DFT results

monoclinic NdTaO4 (space group P21/c) | HSE06 (remark: 4f levels left out) | computed band gap: 5.21 eV
monoclinic NaSr4GaAs2Te3 (space group P21/c) | r²SCANh | computed band gap: 2.02 eV